DFT results

r2SCAN+rVV10 run on clean ruthenium (0001) surface, reaction Ru(EtCp)2 → C14H17Ru* + H* (by C-H scission; Ru(EtCp)2 = bis(ethylcyclopentadienyl)ruthenium) at a full inhibitor layer of pentanenitrile (bound by BuCN → C5H8N* + ½ H2; 2.5 per nm²), 1.57 nm² cell (remark: an unconfirmed saddle) finished: reacting C-H distance at the transition state = 1.63 Å, reacting H-Ru distance at the transition state = 1.64 Å, reacting C-Ru distance at the transition state = 2.14 Å